Formula & Symmetry & Case & Functional & Mean screening shift of the P 2p3/2 core level [eV] \\
\hline
zinc-blende BP & F-43m & element: P & r²SCAN & 0.98 \\